When a Cl atom (bonded to 2 Y of the surface) of reacted MoO2Cl2 (split into ClMoO2 (on O and Y) and Cl (on Y)) on bixbyite-phase Y2O3(111) after hydroxylation, with 3.1 OH/nm² in bridging positions (adsorbate coverage of 0.52 per nm²) is calculated with r2SCAN+rVV10 (remark: other products may be lower), the smallest r(Cl–Y) to a substrate atom is 2.70 Å, the d_max(Cl–Y) to the surface is 3.00 Å and the height z (z = 0 at the top heavy atom of the adsorbate-free surface) is 0.8 Å.